First-principles data

GaTa4Se9 (space group P3m1)
functional: r2SCAN+rVV10
E_f: -0.71 eV/atom

RbBr3 (space group Pnma)
functional: r2SCAN+rVV10
E_f: -1.06 eV/atom
expt.: formation enthalpy = -100 kcal/mol, or -1.084 eV/atom (298 K)

ScMnCo (space group P4122)
functional: DFT (r2SCAN)
E_f: -0.23 eV/atom

CaYMg17 (space group R3m)
functional: DFT (r2SCAN)
E_f: -0.03 eV/atom